PBEsol on HSE06 geometries gives the silicon–titanium complex (Si(C)–Ti(Si)) in 4H-carborundum (4H polytype, charge -1, spin 1/2, on the quasi-cubic site of C and the quasi-cubic site of Si, about Cs symmetry, nucleus: Si with 4 C at 1.84 to 1.89 Å, 3.16 Å from the atom with the most spin, mean of 2 alike) (remark: the isotropic part lacks core polarization) an isotropic ²⁹Si hyperfine coupling a of -18.4 MHz and an axial ²⁹Si hyperfine coupling b (A∥ = a + 2b) of -0.67 MHz.

HSE06 gives a chlorine substitutional in diamond cubic elemental silicon in Fd3̄m (charge 0, spin 1/2, about C1 symmetry, nucleus: Si with 3 Si at 2.30 to 2.31 Å, 4.35 Å from the atom with the most spin) (remark: may be spin-contaminated; rough, as it's sensitive to the k-mesh; the isotropic part lacks core polarization) an isotropic ²⁹Si hyperfine coupling a of -176 MHz and an axial ²⁹Si hyperfine coupling b (A∥ = a + 2b) of -52.8 MHz.

r²SCAN on HSE06 geometries gives the magnesium–lithium complex (Mg(Si)–Liᵢ) in quartz (silicon dioxide) in P3₂21 (charge 0, spin 1/2, about C1 symmetry, nucleus: Si with 4 O at 1.59 to 1.67 Å, 1.67 Å from the atom with the most spin) (remark: the isotropic part lacks core polarization) an isotropic ²⁹Si hyperfine coupling a of 33.1 MHz and an axial ²⁹Si hyperfine coupling b (A∥ = a + 2b) of -0.60 MHz.